Formula  Symmetry  Case  Theory  Remark  Result
NiAl₃ (nickel trialuminide)  Pnma  -  HSE03+SOC  -  DOS within ~0.4 eV of EF 0.243 states/eV per atom
Ba₂Pd₃As₃  Immm  neutral missing barium atom (next to 6 As and 8 Pd), 32-atom cell  rev-vdW-DF2  -  DOS within ~0.4 eV of EF 0.473 states/eV per atom
ScCu5Ga7  C2  neutral C interstitial, 26-atom cell  PBEsol  -  DOS within ~0.4 eV of EF 0.270 states/eV per atom
Cr₂Ir  Fd3̄m  neutral missing chromium atom, 24-atom cell  r2SCAN  -  DOS within ~0.4 eV of EF 0.778 states/eV per atom
Ge₇C₅  Cm  -  vdW-DF3-opt2  doubtful  DOS within ~0.4 eV of EF 0.130 states/eV per atom
Mg4Pd3In  P4/mmm  Ag substituting for Mg, 1 in 16  TM  -  DOS within ~0.4 eV of EF 0.337 states/eV per atom
Mg₃Ag₂Ga₄Al₂  P3̄m1  neutral missing gallium atom (10-fold site), 44-atom cell  r2SCAN  -  DOS within ~0.4 eV of EF 0.242 states/eV per atom
TiPtCu₄  F4̄3m  -  PBEsol  -  DOS within ~0.4 eV of EF 0.505 states/eV per atom; Voigt–Reuss–Hill shear modulus 77.87 GPa; isotropic Young's modulus in the Voigt–Reuss–Hill (VRH) scheme 206.0 GPa; C11 303.3 GPa; C12 138.4 GPa; C44 74.97 GPa
Li₃Ca₂Sc₃  Amm2  -  HSE06  -  DOS within ~0.4 eV of EF 0.958 states/eV per atom; highest Γ-point phonon frequency of the simulation cell 317.9 1/cm
NiAgCu₆  Pm  -  HSE06  -  DOS within ~0.4 eV of EF 0.258 states/eV per atom
ordered MoVS₃.₅Se₀.₅  P1  tungsten on the molybdenum site (next to 5 S and 1 Se), 1 in 4  r2SCAN  -  DOS within ~0.4 eV of EF 0.506 states/eV per atom
LaYSbO₂  I4mm  -  r2SCAN+SOC  -  DOS within ~0.4 eV of EF 0.156 states/eV per atom